Simulation summary

Compound  Space group  Functional  Remark  Formation energy from the elements [eV atom⁻¹]
Ru3W2Ta4  P-3m1  r2SCAN+SOC  -  -0.16
Bi3Au2CuCa6  Immm  optB88-vdW  -  -0.82
ordered Ge0.25Si0.75  Cmme  LDA  doubtful: it includes the strain energy of another functional's geometry  0.12
Ir2NbTiY  I-4m2  MS-B86bl  -  -0.72
In4ScLu3  I4/mmm  GGA-PBEsol  -  -0.45
TiYB4  P6/mmm  OFR2  -  -0.84
Li2SrI4  C2/m  r²SCAN  -  -1.75
OsV2  P-3m1  r²SCAN  -  -0.44